Pb2Cd2S3Te (space group No. 8), under uniaxial strain of +1.6% in the [010] direction
functional: DFT-HSE06
remark: without LO-TO splitting
highest zone-center phonon: 237 cm-1

TiCu3 (space group Pm-3m), on the lattice of TiPd3
functional: DFT-r2SCAN
magnetic moment: 0.45 μB/atom

ZrZnGa2 (space group No. 123)
functional: DFT-HSE06
formation energy: -0.55 eV/atom

GaAl4As5 (space group No. 119)
functional: DFT-PBEsol
static dielectric constant: 12.3

Cd2YPO6 (space group No. 148)
functional: DFT-r2SCAN
volume: 11.2 Å³/atom

TiCoCuGa (space group No. 216), at 4 GPa
functional: DFT-PBEsol
lowest optical phonon at the zone centre (negative if imaginary): 136.7 cm⁻¹

WAl2 (space group No. 63)
functional: MACE-MPA-0 (machine-learned potential)
remark: without LO-TO splitting
highest zone-center phonon: 382 cm-1

AuBiOTe (space group No. 67)
functional: OFR2
volume: 21.3 Å³/atom

Si3C (space group No. 12), under biaxial strain of +1.5% in the (001) plane
functional: r2SCAN-L
density of states within about 0.2 eV of the Fermi level: 0.248 states/eV per atom

PbSnSSe (space group No. 11)
functional: PET-OMAD-S (machine-learned potential)
formation energy: -0.49 eV/atom

Pb3Hf2O7 (space group No. 139)
functional: DFT-r2SCAN
electron effective mass: 0.42 m_e

La3ZrO (space group No. 221)
functional: DFT-PBEsol
lowest optical phonon at the zone centre (negative if imaginary): 83.28 cm⁻¹
electron-phonon coupling constant λ: 0.649
electrons' mean free path at 300 K: 3.156 nm

ZrNiCuIn (space group F-43m)
functional: PET-OMat-S (machine-learned potential)
shear modulus (Hill average): 49.00 GPa
Young's modulus (Hill average): 130.1 GPa
elastic constant C11: 165.6 GPa
elastic constant C12: 106.0 GPa
elastic constant C44: 68.38 GPa
Poisson's ratio (Hill average): 0.328

gamma-Sr2GeSe4, under biaxial strain of -2.25% in the (001) plane
functional: DFT-PBEsol
energy relative to the unstrained cell: 4.466 meV/atom
mean in-plane stress, positive in tension: -1.159 GPa

CuIn4 (space group No. 221)
functional: PET-OMat-S (machine-learned potential)
lowest optical phonon at the zone centre (negative if imaginary): 11.59 cm⁻¹

MnFe2 (space group No. 63), under biaxial strain of +2.4% in the (100) plane
functional: DFT-r2SCAN
calculated band gap: 0.00 eV